First-principles data

monoclinic Sc₅SbSe₅ (space group C2/m, no. 12) was studied in r2SCAN meta-GGA, where its ε2 at 0.5 eV excluding the intraband (Drude) term equals 15, its ε2 at 0.75 eV excluding the intraband (Drude) term equals 7.4, its ε2 at 1 eV excluding the intraband (Drude) term equals 3.9, its ε2 at 1.25 eV excluding the intraband (Drude) term equals 2.3, its ε2 at 1.5 eV excluding the intraband (Drude) term equals 2.1 and its ε2 at 2 eV excluding the intraband (Drude) term equals 3.4.
cubic perovskite KCaCl₃ was studied in r2SCAN+rVV10 shifted to the HSE06 gap, where its threshold energy for direct absorption of 10 per micrometer equals 7.25 eV, its α at 589 nm (direct transitions only) equals 0.00 per μm and its ideal solar cell efficiency η (thickness L = 0.5 μm, direct absorption) equals 0.0 %.
Within r2SCAN meta-GGA, tetragonal YZr₂Zn₃ (space group P4/mmm, no. 123) is found to have a C_abs/V of a small sphere in water (400–700 nm) of 14 μm²/μm³ and a C_abs/V of a small sphere in water (700–1350 nm) of 4.7 μm²/μm³.
orthorhombic V₅Cr₅P₆ (space group Amm2, no. 38) was studied in r2SCAN meta-GGA, where its cell volume per atom equals 12.0 Å3/atom.
Within r2SCAN+rVV10, triclinic KGaSnS₄ (space group P1̄, no. 2) is found to have a 3p orbital population per K atom (occupied states) of 6.0, a centroid of the occupied K 3p PDOS (E_VBM = 0) of -12.73 eV, a 4s orbital population per Ga atom (occupied states) of 0.9, a centroid of the occupied Ga 4s PDOS (E_VBM = 0) of -7.05 eV, a 4p orbital population per Ga atom (occupied states) of 1.7 and a 5s orbital population per Sn atom (occupied states) of 1.2.
Within r2SCAN+rVV10, monoclinic C₆H₁₈N₄O₆ (space group P2₁/c, no. 14) is found to have a 2p orbital population per C atom (occupied states) of 3.0, a centroid of the occupied C 2p PDOS (E_VBM = 0) of -4.05 eV, a 1s orbital population per H atom (occupied states) of 0.6, a centroid of the occupied H 1s PDOS (E_VBM = 0) of -4.98 eV, a 2p orbital population per O atom (occupied states) of 4.5 and a centroid of the occupied O 2p PDOS (E_VBM = 0) of -2.81 eV.
Within r2SCAN meta-GGA, Ba2Mg2B2TeO10 (space group Cmce) is found to have a hydrostatic pressure coefficient of the energy gap of 41.0 meV/GPa, a calculated dE_g/d ln V of -4.44 eV, a calculated dE_g^dir/d ln V of -4.50 eV and an incompressibility K of 108 GPa.
La2Ni3Zn2 (space group C2/m) was studied in r2SCAN meta-GGA, where its plasma frequency ωp equals 3.53 eV, its Fermi velocity vF (rms) equals 4.44 ×10⁵ m/s, its electrical resistivity times electron MFP equals 18.9 ×10⁻¹⁶ Ω m², its minimum plasma energy ħω_p equals 2.44 eV, its highest plasma frequency ωp in any direction equals 4.76 eV and its resistivity–mean free path product along the best axis equals 11.4 ×10⁻¹⁶ Ω m².